When Mg on Al's site next to Ti on Al's site in wurtzite AlN (space group P63mc) (charge -1, spin 1/2, about Cs symmetry, nucleus: Al with 4 N at 1.84 to 1.90 Å, 3.12 Å from the atom with the most spin, mean of 2 alike) is calculated with r²SCAN on HSE06 geometries (remark: the isotropic part lacks core polarization), the a_iso(²⁷Al) is 8.35 MHz and the ²⁷Al anisotropic hyperfine constant b (A∥ = a + 2b) is 0.92 MHz.

When C on Al's site next to Zn on Al's site in alpha-Al2O3 (space group R-3c) (charge +1, spin 1/2, about C1 symmetry, nucleus: Al with 6 O at 1.86 to 1.96 Å, 1.91 Å from the atom with the most spin) is calculated with DD-PBE0 on HSE06 geometries (remark: the isotropic part lacks core polarization), the a_iso(²⁷Al) is -16.3 MHz and the ²⁷Al anisotropic hyperfine constant b (A∥ = a + 2b) is 1.15 MHz.

We ran DD-PBE0 on HSE06 geometries on Al on Sn's site next to Al on Sn's site in rutile SnO2 (space group P42/mnm) (charge -1, spin 1/2, about Cs symmetry, nucleus: Al with 6 O at 1.87 to 2.16 Å, part of the defect, 2.16 Å from the atom with the most spin) (remark: the isotropic part lacks core polarization) and found that its a_iso(²⁷Al) is -10.8 MHz and its ²⁷Al anisotropic hyperfine constant b (A∥ = a + 2b) is 0.89 MHz.

We ran PBEsol on HSE06 geometries on Al on Ge's site in α-quartz GeO2 (space group P3121) (charge +1, spin 1, about C2 symmetry, nucleus: Al with 4 O at 1.68 to 1.84 Å, part of the defect, 1.84 Å from the atom with the most spin) (remark: the isotropic part lacks core polarization) and found that its a_iso(²⁷Al) is -19.9 MHz and its ²⁷Al anisotropic hyperfine constant b (A∥ = a + 2b) is -0.28 MHz.

We ran r²SCAN on HSE06 geometries on the Al(Hf)–Zr(Hf) center in m-HfO₂ (charge 0, spin 1/2, about C1 symmetry, nucleus: Al with 6 O at 1.85 to 2.12 Å, part of the defect, 2.12 Å from the atom with the most spin) (remark: a lower, rearranged state exists; the isotropic part lacks core polarization) and found that its a_iso(²⁷Al) is -15.0 MHz and its ²⁷Al anisotropic hyperfine constant b (A∥ = a + 2b) is 0.66 MHz.